Relaxed structures from a DFT study of interstitial Li at the perfect basal screw dislocation in AlN (P63mc)

They can include metastable forms and reference structures, such as a clean host or a free molecule. Learned potentials proposed many of the starting structures, and made any amorphous part.

The defect in the dipole's cell (Al288LiN288, charge -1), relaxed in r2SCAN:
577
Lattice="16.2484 -14.9327 1.5532 16.1962 14.9327 -1.5536 0 0 12.4276" pbc="T T T"
N 22.731 7.214 -0.722
Al 10.128 7.761 -0.588
Al 20.939 7.771 -0.498
N 20.935 9.671 -0.472
N 20.982 4.69 -0.37
Al 11.943 5.282 -0.375
N 11.925 7.178 -0.431
N 17.326 7.18 -0.367
Al 15.533 7.766 -0.356
N 15.53 9.662 -0.364
Al 11.928 10.241 -0.448
Al 17.326 10.25 -0.362
N 15.542 4.691 -0.265
Al 17.34 5.281 -0.276
N 17.319 12.148 -0.299
Al 15.524 12.737 -0.276
N 11.924 2.192 -0.147
N 17.313 2.197 -0.068
Al 15.532 2.792 -0.103
Al 20.937 2.76 0.002
Al 23.891 2.965 -0.014
N 15.553 -0.295 0.145
Al 17.345 0.299 0.146
Al 29.045 2.79 0.124
Al 11.957 0.291 0.17
N 25.568 2.129 0.231
N 3.773 2.193 0.173
N 17.349 -2.792 0.317
Al 15.562 -2.191 0.283
N 20.883 -0.378 0.276
N 11.969 -2.784 0.355
Al 20.925 -2.239 0.441
N 10.197 -0.307 0.352
Al 10.177 -2.194 0.492
Al 22.65 0.229 0.491
N 22.494 2.012 0.513
Al 7.443 2.783 0.517
Al 25.497 5.324 0.522
N 10.178 -5.235 0.597
N 7.441 4.678 0.586
Al 22.758 -4.673 0.661
N 22.743 -2.771 0.666
N 23.74 4.726 0.799
Al 23.653 7.745 0.823
N 26.378 -5.274 0.942
Al 6.54 -4.685 0.903
N 6.522 -2.779 0.943
Al 9.225 5.268 0.961
N 9.214 7.166 0.95
Al 26.383 -2.208 1.064
N 20.027 7.173 1.074
Al 12.835 7.763 1.129
N 12.835 9.654 1.112
Al 20.028 10.242 1.102
N 28.177 -2.802 1.192
Al 4.731 -2.208 1.159
N 26.401 -0.336 1.211
N 9.176 2.186 1.246
N 12.846 4.688 1.205
Al 20.048 5.27 1.182
N 14.629 7.177 1.198
Al 18.235 7.76 1.176
N 18.23 9.66 1.181
Al 14.628 10.247 1.19
Al 6.48 0.317 1.291
N 18.235 4.696 1.287
Al 14.64 5.281 1.27
N 14.627 12.143 1.263
Al 18.225 12.731 1.261
N 4.718 -0.309 1.36
N 31.772 -0.298 1.413
Al 1.115 0.295 1.444
Al 28.16 0.293 1.375
Al 12.836 2.793 1.392
N 14.618 2.198 1.465
N 19.901 2.164 1.528
Al 18.18 2.792 1.487
N 14.647 -12.737 1.636
Al 18.241 -12.142 1.681
N 12.869 -0.297 1.739
N 18.211 -0.319 1.733
Al 14.65 0.297 1.679
N 28.159 2.192 1.675
N 18.259 -10.243 1.828
Al 14.666 -9.655 1.823
N 14.66 -2.787 1.849
Al 20.001 0.281 1.782
Al 4.683 2.799 1.769
Al 26.357 2.789 1.816
N 12.875 -10.243 1.864
Al 20.05 -9.648 1.926
N 14.666 -7.758 1.901
Al 18.253 -7.175 1.933
N 18.249 -5.286 1.935
Al 14.664 -4.681 1.916
Al 12.87 -2.192 1.885
Al 18.242 -2.207 1.874
Al 9.221 0.27 1.898
N 6.435 2.169 1.933
N 20.05 -7.755 2.027
Al 12.873 -7.163 1.96
N 12.872 -5.269 1.983
Al 20.045 -4.71 2.022
N 20.021 -2.834 1.986
N 26.389 4.686 2.04
N 9.275 -7.718 2.113
N 9.238 -2.774 2.089
Li 23.651 1.878 2.059
Al 6.507 5.263 2.129
N 23.671 -5.277 2.237
Al 9.251 -4.677 2.169
Al 23.668 -2.192 2.249
N 23.696 -0.299 2.153
Al 23.667 -7.177 2.253
N 7.46 -5.272 2.433
Al 22.768 5.165 2.438
N 22.743 7.117 2.394
Al 25.465 -4.69 2.486
Al 7.454 -2.195 2.485
Al 10.13 7.755 2.521
N 25.455 -2.798 2.581
N 10.156 4.68 2.562
Al 20.953 7.734 2.606
N 20.945 9.646 2.633
N 3.819 -2.792 2.713
N 7.499 -0.299 2.7
N 20.952 4.655 2.732
Al 11.943 5.28 2.732
N 11.927 7.175 2.677
N 17.324 7.18 2.739
N 15.53 9.661 2.743
Al 11.93 10.237 2.659
Al 17.327 10.245 2.743
Al 29.08 -2.201 2.77
Al 25.459 0.239 2.788
Al 10.151 2.794 2.788
N 15.532 4.692 2.842
Al 17.33 5.284 2.829
Al 15.531 7.765 2.75
N 17.322 12.143 2.807
Al 15.529 12.733 2.83
N 29.088 -0.307 2.91
N 2.024 -0.301 2.97
Al 3.806 0.302 2.961
Al 30.868 0.291 2.985
N 11.924 2.193 2.961
Al 20.869 2.735 3.028
Al 15.506 2.793 3.012
N 17.271 2.193 3.056
N 17.342 -12.739 3.208
Al 15.552 -12.146 3.207
Al 29.069 2.79 3.228
N 15.537 -0.301 3.257
Al 11.956 0.291 3.276
Al 17.323 0.295 3.256
N 3.775 2.193 3.279
N 25.375 2.155 3.337
N 15.567 -10.248 3.36
Al 17.357 -9.655 3.389
N 17.342 -2.797 3.433
Al 15.555 -2.195 3.392
N 20.865 -0.395 3.386
N 22.441 1.985 3.372
N 20.959 -10.235 3.479
Al 11.976 -9.652 3.45
N 11.967 -7.751 3.517
N 17.355 -7.762 3.477
Al 15.563 -7.168 3.458
N 15.56 -5.275 3.47
Al 11.966 -4.682 3.543
Al 17.354 -4.688 3.482
N 11.965 -2.791 3.462
Al 20.917 -2.252 3.549
N 10.196 -0.306 3.458
Al 20.96 -7.176 3.603
N 20.961 -5.282 3.598
Al 10.176 -2.192 3.599
Al 22.632 0.209 3.63
Al 7.443 2.784 3.624
Al 25.446 5.262 3.642
Al 10.171 -7.158 3.667
N 10.172 -5.26 3.706
N 7.441 4.679 3.694
N 22.754 -7.772 3.78
Al 22.755 -4.686 3.772
N 22.734 -2.791 3.779
Al 23.646 7.743 3.918
Al 6.538 -4.683 4.007
N 6.521 -2.78 4.049
N 23.679 4.652 4.044
N 26.382 -5.283 4.053
Al 9.226 5.267 4.07
N 9.215 7.165 4.06
Al 26.39 -2.214 4.174
N 20.025 7.169 4.179
Al 12.834 7.763 4.238
N 12.835 9.655 4.221
Al 20.028 10.24 4.201
N 28.182 -2.805 4.299
Al 4.731 -2.207 4.264
N 26.419 -0.33 4.321
N 12.844 4.688 4.314
Al 20.033 5.266 4.279
N 14.628 7.178 4.306
Al 18.232 7.759 4.281
N 18.23 9.659 4.288
Al 14.629 10.247 4.297
Al 6.48 0.319 4.397
N 9.177 2.187 4.353
Al 23.626 2.749 4.412
N 18.224 4.697 4.392
Al 14.636 5.283 4.379
N 14.63 12.142 4.369
Al 18.225 12.731 4.367
N 4.719 -0.309 4.466
N 31.78 -0.301 4.519
Al 1.12 0.294 4.549
Al 28.179 0.284 4.479
Al 12.83 2.794 4.505
N 14.609 2.198 4.584
N 19.903 2.181 4.626
Al 18.171 2.794 4.587
N 14.661 -12.742 4.745
Al 18.245 -12.142 4.786
N 12.864 -0.299 4.848
N 18.21 -0.313 4.842
Al 14.644 0.297 4.791
N 28.16 2.187 4.761
N 18.262 -10.243 4.934
Al 14.672 -9.652 4.929
Al 19.993 0.298 4.877
Al 4.683 2.8 4.876
Al 26.38 2.796 4.866
N 12.886 -10.245 4.974
Al 20.051 -9.648 5.034
N 14.666 -7.756 5.009
Al 18.256 -7.17 5.041
N 18.253 -5.279 5.044
Al 14.664 -4.68 5.022
N 14.657 -2.787 4.959
Al 12.867 -2.193 4.991
Al 18.242 -2.202 4.984
Al 9.221 0.273 5.004
N 6.435 2.17 5.04
N 20.051 -7.756 5.137
Al 12.872 -7.162 5.063
N 12.872 -5.269 5.088
Al 20.049 -4.697 5.139
N 20.027 -2.813 5.113
N 26.399 4.688 5.137
N 9.251 -7.76 5.225
N 9.238 -2.773 5.194
N 23.709 -0.332 5.225
Al 6.507 5.264 5.237
N 23.674 -5.278 5.347
Al 9.249 -4.675 5.269
Al 23.669 -7.177 5.362
Al 23.673 -2.211 5.355
N 7.459 -5.275 5.531
N 22.729 7.182 5.504
Al 25.469 -4.694 5.594
Al 7.454 -2.189 5.589
Al 22.727 5.281 5.577
Al 10.131 7.757 5.63
N 25.462 -2.803 5.685
N 10.156 4.68 5.671
Al 20.933 7.761 5.713
N 20.938 9.664 5.74
N 3.819 -2.793 5.815
N 7.5 -0.296 5.805
N 20.937 4.701 5.846
Al 11.943 5.281 5.842
N 11.928 7.176 5.785
N 17.321 7.183 5.846
Al 11.929 10.244 5.767
Al 17.324 10.25 5.848
Al 29.085 -2.201 5.876
Al 25.438 0.279 5.856
Al 10.15 2.795 5.898
Al 17.327 5.286 5.936
Al 15.529 7.768 5.858
N 15.529 9.663 5.851
N 17.32 12.147 5.913
Al 15.526 12.737 5.938
N 29.101 -0.305 6.013
N 15.532 4.692 5.95
N 2.025 -0.301 6.078
Al 3.806 0.304 6.068
Al 30.878 0.293 6.088
N 11.923 2.194 6.073
N 22.629 2.158 6.07
Al 15.513 2.794 6.122
Al 20.891 2.786 6.082
N 17.284 2.198 6.17
N 17.351 -12.741 6.314
Al 15.567 -12.143 6.31
Al 29.088 2.801 6.316
N 15.542 -0.296 6.366
Al 11.956 0.293 6.385
Al 17.329 0.301 6.366
N 3.775 2.194 6.386
N 25.399 2.215 6.388
N 15.576 -10.245 6.465
Al 17.363 -9.65 6.495
Al 11.98 -9.64 6.547
N 17.345 -2.787 6.544
Al 15.556 -2.191 6.499
N 20.931 -0.31 6.482
N 20.959 -10.235 6.586
N 17.359 -7.757 6.585
N 11.965 -7.742 6.621
Al 15.567 -7.162 6.563
N 15.564 -5.269 6.577
Al 11.967 -4.679 6.646
Al 17.357 -4.679 6.59
N 11.965 -2.788 6.569
N 10.196 -0.302 6.564
Al 22.7 0.331 6.633
Al 20.962 -7.171 6.711
N 20.966 -5.278 6.706
Al 10.177 -2.187 6.702
Al 20.949 -2.199 6.655
Al 7.442 2.784 6.732
Al 25.462 5.311 6.729
Al 10.167 -7.153 6.758
N 10.171 -5.256 6.802
N 7.441 4.679 6.801
N 22.754 -7.771 6.889
Al 22.758 -4.679 6.882
N 22.742 -2.785 6.888
Al 23.653 7.808 7.014
Al 6.535 -4.671 7.107
N 23.687 4.723 7.106
N 26.384 -5.281 7.162
N 6.52 -2.771 7.15
Al 9.226 5.268 7.177
N 9.215 7.165 7.167
Al 26.391 -2.191 7.269
Al 23.699 2.825 7.323
N 20.011 7.192 7.286
Al 12.834 7.766 7.346
N 12.834 9.66 7.328
Al 20.02 10.256 7.308
N 28.18 -2.796 7.405
Al 4.729 -2.204 7.367
N 26.422 -0.301 7.388
N 12.848 4.689 7.423
Al 20.014 5.294 7.393
N 14.629 7.179 7.415
Al 18.221 7.771 7.388
N 18.224 9.668 7.394
Al 14.627 10.251 7.405
Al 6.479 0.319 7.505
N 9.175 2.186 7.462
N 18.226 4.698 7.498
Al 14.641 5.283 7.49
N 14.624 12.147 7.477
Al 18.221 12.736 7.474
N 4.718 -0.306 7.573
N 31.777 -0.298 7.629
Al 28.188 0.296 7.572
Al 12.837 2.794 7.614
Al 1.118 0.297 7.657
N 14.62 2.2 7.696
N 19.985 2.21 7.7
Al 18.214 2.797 7.684
N 14.672 -12.739 7.842
N 28.199 2.199 7.842
Al 18.245 -12.14 7.894
N 18.245 -0.294 7.943
Al 14.648 0.3 7.9
Al 26.449 2.842 7.915
N 18.262 -10.242 8.041
Al 14.68 -9.646 8.031
N 12.868 -0.295 7.955
Al 20.032 0.321 7.989
Al 4.682 2.8 7.984
N 12.896 -10.235 8.067
Al 20.051 -9.647 8.14
N 14.67 -7.75 8.112
Al 18.26 -7.163 8.148
Al 14.667 -4.675 8.128
N 14.66 -2.782 8.066
Al 12.869 -2.19 8.098
Al 18.255 -2.19 8.088
Al 9.221 0.271 8.113
N 6.434 2.17 8.147
N 20.051 -7.756 8.243
Al 12.878 -7.151 8.164
N 12.874 -5.26 8.191
N 18.262 -5.269 8.151
Al 20.057 -4.676 8.242
N 20.045 -2.782 8.21
N 26.422 4.731 8.212
N 9.253 -7.721 8.325
N 9.242 -2.758 8.296
N 23.723 -0.274 8.294
Al 6.506 5.265 8.344
Al 9.257 -4.655 8.368
Al 23.675 -2.167 8.448
Al 23.67 -7.174 8.47
N 23.678 -5.274 8.453
N 7.467 -5.231 8.63
Al 22.711 5.396 8.602
N 22.708 7.277 8.569
Al 25.468 -4.677 8.696
Al 7.453 -2.192 8.697
Al 10.129 7.763 8.735
N 25.461 -2.779 8.782
N 10.156 4.68 8.777
Al 20.916 7.797 8.817
N 20.925 9.69 8.849
N 3.816 -2.781 8.921
N 7.499 -0.296 8.913
Al 25.469 0.321 8.925
N 20.947 4.742 8.942
Al 11.943 5.282 8.948
N 11.926 7.177 8.891
Al 11.925 10.25 8.873
Al 29.078 -2.192 8.985
N 22.677 2.223 8.983
Al 10.151 2.794 9.004
N 17.325 7.182 8.957
Al 15.531 7.768 8.967
N 15.529 9.664 8.958
Al 17.323 10.254 8.958
N 17.317 12.151 9.021
Al 15.523 12.74 9.046
N 29.086 -0.296 9.122
N 15.544 4.691 9.059
Al 17.339 5.284 9.05
N 2.021 -0.298 9.187
Al 3.804 0.303 9.176
Al 30.868 0.298 9.198
N 11.924 2.194 9.178
Al 15.54 2.793 9.229
Al 20.935 2.836 9.185
N 17.329 2.204 9.273
N 17.347 -12.739 9.421
Al 15.561 -12.141 9.42
N 25.503 2.228 9.38
Al 29.072 2.803 9.434
N 15.557 -0.291 9.469
Al 11.957 0.292 9.492
Al 17.348 0.306 9.47
N 3.773 2.194 9.494
N 15.574 -10.243 9.572
Al 12.001 -9.62 9.643
Al 17.362 -9.649 9.601
N 17.351 -2.782 9.644
Al 15.562 -2.188 9.604
N 20.971 -0.279 9.587
N 20.959 -10.235 9.694
N 17.359 -7.756 9.688
N 11.978 -7.726 9.721
Al 15.567 -7.16 9.67
N 15.565 -5.267 9.682
Al 17.359 -4.676 9.695
N 11.969 -2.781 9.676
N 10.197 -0.302 9.674
Al 22.742 0.406 9.724
Al 20.963 -7.17 9.814
N 20.971 -5.276 9.804
Al 11.974 -4.67 9.753
Al 10.178 -2.189 9.813
Al 20.964 -2.179 9.761
Al 7.442 2.783 9.838
Al 25.516 5.395 9.806
Al 10.186 -7.118 9.853
N 10.178 -5.23 9.901
N 7.441 4.678 9.907
N 22.755 -7.771 9.995
Al 22.761 -4.669 9.982
N 22.752 -2.772 9.982
Al 23.876 3.081 10.048
N 23.722 4.974 10.045
Al 23.658 7.767 10.124
Al 6.535 -4.675 10.222
N 26.38 -5.273 10.266
N 6.52 -2.771 10.26
Al 9.225 5.269 10.283
N 9.213 7.167 10.272
Al 26.379 -2.176 10.373
N 20.024 7.194 10.398
Al 12.834 7.766 10.45
N 12.833 9.659 10.432
Al 20.021 10.257 10.424
N 28.17 -2.788 10.512
Al 4.729 -2.205 10.477
N 26.394 -0.283 10.5
N 12.849 4.689 10.528
Al 20.045 5.292 10.516
N 14.628 7.178 10.521
Al 18.23 7.77 10.499
N 18.226 9.668 10.502
Al 14.626 10.251 10.512
Al 6.479 0.317 10.612
N 9.174 2.186 10.568
N 18.251 4.694 10.61
Al 14.642 5.281 10.594
N 14.622 12.148 10.584
Al 18.221 12.737 10.582
N 4.717 -0.306 10.68
N 31.771 -0.295 10.737
Al 28.166 0.307 10.686
Al 12.84 2.794 10.716
Al 1.113 0.298 10.765
N 14.624 2.199 10.79
N 20.064 2.206 10.825
Al 18.262 2.79 10.802
N 14.662 -12.736 10.953
Al 18.241 -12.14 11.002
N 18.253 -0.294 11.044
Al 14.653 0.3 11.002
N 28.161 2.206 10.96
N 18.26 -10.242 11.148
Al 14.676 -9.647 11.141
N 12.872 -0.294 11.06
Al 20.05 0.306 11.103
Al 4.681 2.799 11.091
Al 26.363 2.808 11.063
N 12.889 -10.231 11.175
Al 20.05 -9.647 11.247
N 14.669 -7.751 11.219
Al 14.667 -4.676 11.236
N 14.662 -2.782 11.17
Al 12.872 -2.188 11.205
Al 18.258 -2.193 11.191
Al 9.22 0.27 11.22
N 20.051 -7.755 11.347
Al 12.877 -7.152 11.277
Al 18.257 -7.168 11.253
N 12.874 -5.26 11.302
N 18.258 -5.277 11.255
Al 20.054 -4.691 11.337
N 20.041 -2.806 11.292
N 6.434 2.169 11.254
N 26.392 4.718 11.323
N 9.295 -7.659 11.424
N 9.24 -2.768 11.406
N 23.682 -0.255 11.427
Al 6.506 5.264 11.45
Al 9.255 -4.671 11.482
Al 23.662 -2.161 11.549
Al 23.668 -7.172 11.575
N 23.674 -5.271 11.557
N 7.463 -5.251 11.746
Al 22.769 5.313 11.714
Al 25.464 -4.673 11.801
Al 7.454 -2.195 11.805
N 25.452 -2.773 11.888
N 10.156 4.68 11.883
N 3.816 -2.78 12.033
N 7.498 -0.298 12.021
Al 29.074 -2.192 12.092
Al 25.447 0.281 12.081
Al 10.152 2.794 12.108
N 29.076 -0.295 12.23
N 2.02 -0.297 12.292
Al 3.804 0.301 12.283
Al 30.86 0.297 12.307
N 17.342 -12.737 12.53
Al 15.552 -12.143 12.531
N 15.567 -10.245 12.682
Al 17.357 -9.653 12.709
N 20.958 -10.235 12.8
Al 11.985 -9.641 12.759
N 17.356 -7.761 12.795
N 11.976 -7.74 12.834
Al 15.564 -7.166 12.778
N 15.562 -5.272 12.79
Al 17.357 -4.684 12.799
Al 20.962 -7.173 12.919
N 20.966 -5.278 12.91
Al 11.973 -4.673 12.865
Al 10.188 -7.124 12.981
N 22.754 -7.772 13.1
